formula, case, functional, remark, result
clean a-HfO2 surface, "reaction [C2H6N]* + MoO2Cl2 → Cl* + [C2H6N]MoO2Cl at a full inhibitor layer of (dimethylamino)trimethylsilane (bound by SiMe3(NMe2) → SiC3H9* + C2H6N*; 0.8 per nm²), supercell area 1.19 nm², p_gas = 10 Pa", transition-state theory on r2SCAN+rVV10, "not checked against measurements; from a constrained structure, not a true saddle; in the adsorbed product the ligand only bridges to the surface; one patch of a glass that a learned potential made; with estimated vibrations", common logarithm of the rate coefficient for the reverse process (per second) at 400 °C 9.9
bare Ru(0001) surface, "reaction Hf(MeCp)2Me(OMe) → C14H19HfO* + H* (by C-H scission; Hf(MeCp)2Me(OMe) = methoxo(methyl)bis(methylcyclopentadienyl)hafnium) at a full inhibitor layer of butylphosphonic acid (bound by BuPO3H2 → PC4H10O3* + ½ H2; 5.7 per nm²), less one molecule per cell,, supercell area 1.57 nm², p_gas = 10 Pa", transition-state theory on rev-vdW-DF2//r2SCAN+rVV10, "not checked against measurements; a higher saddle may lie on the way; a product has no bond to the surface, and might desorb; an unconfirmed saddle; the reference layer relaxed to a lower form; with estimated vibrations", common logarithm of the rate coefficient for the reverse process (per second) at 250 °C -5.9
bare W(110) surface, "reaction Al(iBu)3 → Al(iBu)2* + iBu* (Al(iBu)3 = triisobutylaluminium), supercell area 1.48 nm², p_gas = 10 Pa", transition-state theory on optB88-vdW//r2SCAN+rVV10, r2SCAN+rVV10 missed its lab check on sticking probabilities, common logarithm of the rate coefficient for the reverse process (per second) at 250 °C 6.9; log10 of the reactive uptake coefficient at 250 °C 0.0
clean TiN(100), "reaction [C6H18NSi2]* + MoO2Cl2 → Cl* + [C6H18NSi2]MoO2Cl* at a full inhibitor layer of hexamethyldisilazane (bound by SiMe3(NHSiMe3) → Si2C6H18N* + ½ H2; 1.7 per nm²), supercell area 1.78 nm², p_gas = 10 Pa", transition-state theory on optB88-vdW//r2SCAN+rVV10, "not checked against measurements; a lower path may exist; from a constrained structure, not a true saddle; in the adsorbed product the ligand only bridges to the surface; its electronic state is in doubt; the top may be a constrained point on the way into the layer; with estimated vibrations", common logarithm of the rate coefficient for the reverse process (per second) at 400 °C -3.5
bare Mo(110), "reaction MoO2Cl2 → MoOCl2* + O* at a full inhibitor layer of HCOOH (bound by HCOOH → CHO2* + ½ H2; 7.2 per nm²), 1.54 nm² cell, gas at 10 Pa", transition-state theory on rev-vdW-DF2//r2SCAN+rVV10, "not checked against measurements; from a constrained structure, not a true saddle; with estimated vibrations", common logarithm of the rate coefficient for the reverse process (per second) at 400 °C 10.4
amorphous WO3 with 4.1 OH per nm² (a model of tungsten's native oxide), "reaction RuO4 → RuO4 (which only trades O with the surface, and is left with no bond to it), 1.46 nm² cell, gas at 10 Pa", transition-state theory on HSE06-D3(BJ)//r2SCAN+rVV10, "r2SCAN+rVV10 missed its lab check on sticking probabilities; a product has no bond to the surface, and might desorb; one patch of a glass that a learned potential made; the saddle covers only part of the step; the saddle may be that of another motion", common logarithm of the rate coefficient for the reverse process (per second) at 250 °C -0.8
bare Cu(111) surface, "reaction Ta(NMe2)5 → C10H29N5Ta* + H* (by C-H scission; Ta(NMe2)5 = pentakis(dimethylamido)tantalum) at a full inhibitor layer of acetic acid (bound by AcOH → C2H3O2* + ½ H2; 6.7 per nm²), supercell area 1.48 nm², p_gas = 10 Pa", transition-state theory on r2SCAN+rVV10, "not checked against measurements; a higher saddle may lie on the way; a product has no bond to the surface, and might desorb; the inhibitors move aside, over an unknown barrier; with estimated vibrations", common logarithm of the rate coefficient for the reverse process (per second) at 250 °C 4.0
amorphous Al2O3 surface with an OH density of 7.2 nm⁻², "reaction O-H* + SiH3(nBu) → O-SiH2(nBu)* + H2 (SiH3(nBu) = butylsilane), supercell area 1.11 nm², p_gas = 10 Pa", transition-state theory on rev-vdW-DF2//r2SCAN+rVV10, this method missed its lab check on sticking probabilities; a higher saddle may lie on the way; one patch of a glass that a learned potential made; the slab has a lower form, common logarithm of the rate coefficient for the reverse process (per second) at 250 °C -2.2; log10 of the reactive uptake coefficient at 250 °C -8.8